Computed values

cubic Mn$_2$CoSn (F-43m), -1.2% strain applied along the [111] axis by MACE-MPA-0 (machine-learned potential) → lowest zone-centre optic mode frequency (negative when imaginary) 150.7 cm-1
orthorhombic Zr$_2$Pb$_2$CGe$_3$ (Pmm2) by HSE06 hybrid DFT → calculated band gap E$_g$ 0.00 eV
Rb2Ca2SbBi (P4mm), +3% uniaxial strain along [100], other dimensions held by r2SCAN+D4 → energy relative to the unstrained structure 4.462 meV atom⁻¹, applied uniaxial stress (σ > 0 for tension) 1.127 GPa
triclinic Ca$_4$Sn$_6$AlZn (P1) by PET-OMat-S (machine-learned potential) → bulk modulus 41 GPa
monoclinic BaSrLaTaO$_6$ (Cm) by HSE06 hybrid DFT → lattice parameter a 10.34 angstrom, lattice parameter b 6.038 angstrom, cell length c 6.074 angstrom, density 6.819 g/cm³, nearest-neighbor distance averaged over all atoms 2.153 angstrom, cell angle beta (conventional cell) 124.6 degrees
tetragonal RuIr$_2$ (I4/mmm), constrained to the RuPt$_2$ lattice by r2SCAN meta-GGA → density of states within about 0.2 eV of the Fermi energy 0.873 states/eV per atom, mean Fermi velocity ⟨v$_F$⟩ 6.293 10⁵ m/s, directionally averaged bare plasma frequency 8.764 eV, in-plane Drude plasma frequency 9.151 eV, Drude plasma energy ħω_p along the c axis 7.934 eV, ρ × λ (directional average) 4.832 10⁻¹⁶ Ω m²
monoclinic copper diselenite (C2/c) by rVV10 (remark: not the ground state) → calculated band gap E$_g$ 0.21 eV
rhombohedral HgZnSSe (R3m) by Stillinger-Weber (force field) (remark: without LO-TO splitting) → top zone-centre optical mode 423 cm-1